An iridium-on-cobalt substitution (site 1 of 3) in intermetallic Rh<sub>2</sub>Co<sub>5</sub> (R-3m) (Ir doping level: 20%) was studied in GGA-PBEsol, where its a-axis length equals 2.603 Å, its cell length c equals 43.34 Å, its average bond length at the dopant site (12 nearest neighbors) equals 2.622 Å and its relative change in mean atomic volume equals 4.598 %. the lead bismuth tin oxide PbBi<sub>2</sub>SnO<sub>6</sub> (R-3) was studied in r²SCAN, where its a-axis length equals 6.283 Å and its cell length c equals 14.36 Å.